DFT results

At the DFT-PBEsol level, ZrFeCo$_4$ [F$\bar{4}$3m] (-3.6% biaxial strain in the (001) plane) shows a calculated band gap of 0.00 eV.
At the WC level, Tl$_2$LiCrH$_6$ [P$\bar{3}$m1] (remark: doubtful: the gap is so narrow that the bands may be crossed or inverted) shows a calculated band gap of 0.02 eV.
According to DFT (r2SCAN), Mn$_3$Ge [Pm$\bar{3}$n] has a calculated band gap of 0.00 eV. In the lab, Mn3Ge (phase not stated) shows a band gap of 0 eV (a metal, no gap).
At the DFT-PBEsol level, Ti2Co3Al2 [R3m] shows a calculated band gap of 0.00 eV.
At the HISS level, TlSe-type InGaSe$_2$ (+1.6% uniaxial strain along [110]) shows a calculated band gap of 0.37 eV.
According to HISS, TiSiGe [Amm2] (+1.5% biaxial strain in the (010) plane) has a calculated band gap of 0.00 eV.
According to hybrid DFT (HSE06), Al$_3$B$_5$P$_5$As$_3$ [P3m1] has a calculated band gap of 0.34 eV.
According to hybrid DFT (HSE06), Ru2Ni3Ag3 [Pmm2] has a calculated band gap of 0.00 eV.
At the hybrid DFT (HSE06) level, NaMnSb$_2$ [P4/nmm] shows a calculated band gap of 0.00 eV.
According to hybrid DFT (HSE06), Fe$_2$Pd$_3$Pt$_3$ [Fmmm] has a calculated band gap of 0.00 eV.
According to HISS, Cr2OSeBr2 [Pmmn] (at 1 GPa) has a calculated band gap of 1.60 eV.
At the TASK level, cubic lead titanate shows a calculated band gap of 2.41 eV.